| Formula | Symmetry | Case | Functional | Result |
|---|---|---|---|---|
| Sn2TeI2 | R-3m | Na on Sn's site | the study of a defect (r²SCAN+rVV10, against HSE06's band edges) | defect's formation energy in mid-gap, under the growth that favours it -0.10 eV |
| Ga2Mn5Si | I4/mmm | - | r²SCAN | volume 12.8 Å³ per atom |